Calculated properties

r²SCAN+rVV10 predicts that orthorhombic C14H18Br4GeN2 (#64) has a H–C nearest-neighbor distance of 1.08 Å, a N–C nearest-neighbor distance of 1.34 Å, a first-neighbor distance r(C–C) of 1.38 Å, a N–Ge nearest-neighbor distance of 2.10 Å and a Ge–Br nearest-neighbor distance of 2.46 Å.

r²SCAN+rVV10 shifted to the HSE06 gap gives monoclinic Rb3Tl3AgCl8 (#12) a computed offset of the absorption onset above the band gap of 0.03 eV, a photon energy at which the direct absorption coefficient reaches 10 μm⁻¹ of 3.50 eV, a direct contribution to the absorption coefficient at 589 nm of 2.3 per μm and a limiting efficiency of a 0.5-micrometre-thick solar cell based on the direct absorption spectrum of 16.2 %.

r²SCAN+U predicts that CrSn2F11 (Iba2) has a Cr-projected spin moment magnitude from a calculation with spin-orbit coupling of 2.41 μB and a total spin magnetic moment with spin-orbit coupling of 3.00 μB per formula unit.

r²SCAN+rVV10 gives orthorhombic Ca2SnSe4 (#62) a tin electric field gradient (Vzz) of -2.75 ×10²¹ V/m² and a η of the EFG at Sn of 0.32.

r²SCAN+U predicts that Mn2Mo3O8 (P63mc) has an electron effective mass mn* (density of states) of 15 m₀, an effective density of states in the conduction band at 300 K of 1.4e+21 cm⁻³, a separation between the lowest conduction band and the next one of the same spin of 0.02 eV, an effective mass (holes) of 19 m₀, a density of states effective mass of holes of 18 m₀ and an effective valence band density of states (300 K) of 2e+21 cm⁻³.

DFT (r2SCAN) gives tetragonal CaFeNiGe2 (#119) a nickel electric field gradient (Vzz) of 0.13 ×10²¹ V/m², a η of the EFG at Ni of 0.00, a magnitude of CQ(Ni) of 0.499 MHz, a highest Ni NQR frequency of 0.249 MHz, a germanium electric field gradient (Vzz) of 7.41 ×10²¹ V/m² and a η of the EFG at Ge of 0.58.

r²SCAN+U shifted to the HSE06 gap gives rhombohedral NiCr3(OH)6Cl2 (#166) a long-wavelength refractive index of 1.76, a high-frequency relative permittivity of 3.11, a real part of the complex refractive index at 589 nm of 1.80, a long-wavelength refractive-index anisotropy of 0.014, a birefringence value (Δn) at λ = 589 nm of 0.015 and an Abbe number of 33.

r²SCAN+rVV10 gives monoclinic Ni2PtS6 (#12) a mh* (4° from a) of 0.75 m₀, an effective hole mass parallel to b of 1.3 m₀ and a valence-band hole effective mass at an angle of 4° to the reciprocal axis c* of 2.1 m₀.

DFT (r2SCAN) gives orthorhombic Sr5NbN5 (#57) a formation energy per atom of -1.09 eV per atom.

r²SCAN+rVV10 predicts that C10H10HgI2N4 (P-1) has a CBM effective mass of 4.90 m₀.

DFT (r2SCAN) gives hexagonal Zr5AuBi3 (#193) a Re(ε) at 633 nm of 1.5 and an imaginary dielectric function ε2(633 nm) of 18.

hybrid DFT (HSE06) predicts that orthorhombic Pu2P3N7 (#18) has a computed energy gap of 2.70 eV.